DFT results

| crystal | system | theory | remark | zero-point energy correction to E_sol at the most stable site, F2(g) reference [eV] | ΔZPE of the diffusion activation energy [eV] |
|---|---|---|---|---|---|
| an extra F atom in amorphous Ta50Si20N30 | mean over cells | DFT-r2SCAN | not checked against measurements; a most stable site has a host atom moved to another place, and a lower one may have been missed; the glass itself settled at a site, which makes this unsure; a learned potential made the glass | 0.02 | -0.01 |